First-principles data

H-covered Ge(110), reaction SiH2Cl2(g) + H* → SiH2Cl* + HCl(g) (exchange with a surface group; the two bonds swap partners) at a surface Ge atom, 1.36 nm² cell by r2SCAN+rVV10 -> R(Si-Ge) in the transition-state geometry, new bond 2.73 angstrom, R(Cl-H) in the transition-state geometry, new bond 1.80 angstrom, d(Si–Cl) at the TS (bond cleaved) 2.73 angstrom, d(Ge–H) at the TS (bond cleaved) 1.88 angstrom, lower bound on the imaginary frequency of the transition state 716 cm^-1
bare C54-TiSi2(001), reaction HfCp(NMe2)3 → Hf(C5H5)(NMe2)2* + NMe2* (HfCp(NMe2)3 = (cyclopentadienyl)tris(dimethylamido)hafnium), 1.57 nm² cell, gas at 10 Pa by transition-state theory on rev-vdW-DF2//r2SCAN+rVV10 (remark: this method missed its lab check on sticking probabilities; a higher saddle may lie on the way; other bonds change too; the slab has a lower form) -> log10(k_−1/s⁻¹) for the reverse step at 250 °C 9.6
413 MAX phase AlTi4N3, r2SCAN-relaxed structure by LAK + Boltzmann transport with a constant mean free path (remark: not checked against measurements) -> orbital contribution to the transverse MR ratio (3-axis avg., B·λ = 100 T·nm) 4.7 %, orbital contribution to the transverse MR ratio (3-axis avg., B·λ = 1000 T·nm) 120 %, longitudinal orbital magnetoresistance Δρ/ρ at Bℓ = 100 T nm, averaged over three axes 1.2 %, longitudinal orbital magnetoresistance Δρ/ρ at Bℓ = 1000 T nm, averaged over three axes 21 %
Ge replacing one Se atom in isolated 1L puckered GeSe by HSE06 -> preferred charge state when the Fermi level lies at the middle of the band gap 0.00 e, highest stable charge state 0.00 e, lower end of the range of stable charges -1 e
rhombohedral ZnInGaO4 (R3m), Mn substituting for Ga (MnGa) by HSE06 (remark: this charge state isn't settled) -> closest manganese–oxygen distance, charge state +4 1.72 angstrom, Δr(Mn) from the lattice site, q = +4 0.01 angstrom, closest manganese–oxygen distance, charge state +1 1.81 angstrom, Δr(Mn) from the lattice site, q = +1 0.05 angstrom, closest manganese–oxygen distance, charge state 0 1.90 angstrom, Δr(Mn) from the lattice site, q = 0 0.01 angstrom
model SiOCH: methylated a-SiO2, 2.8 Si-CH3 nm⁻², 1.4 OH nm⁻², reaction BuSH → SBu* + H* (by S-H scission, opening one of the surface's Si-O bonds; BuSH = butanethiol), lateral cell area 1.45 nm², under 10 Pa of gas by transition-state theory on ωB97M-V//r2SCAN+rVV10 (remark: r2SCAN+rVV10 missed its lab check on sticking probabilities; one patch of a glass that a learned potential made; the product can fall back, so it assumes a further step that takes 1 s; the slab may have a lower form) -> log10(r_net / s⁻¹) per site at 150 °C, competing reactions neglected -11.4, log10(r_net / s⁻¹) per site at 250 °C, competing reactions neglected -11.2, log10(r_net / s⁻¹) per site at 350 °C, competing reactions neglected -11.7, log10(r_net / s⁻¹) per site at 450 °C, competing reactions neglected -12.0
first transition state in the aqueous cleavage of the Si-C bond of Si(OH)3-CH2SiH3 (a cluster model of SiC or SiCO) by water, 4 further explicit waters, in pure water, associative path; at this point: Si-O forms and 2 H transfers by B3LYP-D4/C-PCM -> Si–C distance to the leaving group 1.888 angstrom, unsigned wavenumber of the imaginary mode 711 cm^-1, r(Si–O, forming) 1.818 angstrom, bond angle between the attacking and departing groups 93 °
Mg-doped polar orthorhombic ZrO2 (Pca2₁) with Mg on 3.12% of cation sites and charge-compensating vacancies on 1.56% of O sites, (111) thin film, in-plane biaxial strain -1%, one Zr31MgO63 quasirandom supercell, homogeneous ferroelectric switching with the path passing through the tetragonal polymorph by LDA (remark: the same calculation in r2SCAN+rVV10 missed its lab check; real films switch at far lower fields) -> forward intrinsic coercive field (maximum-slope estimate from the switching path) 8.4 MV/cm, intrinsic coercive field from the maximum slope of the switching path, backward 8.1 MV/cm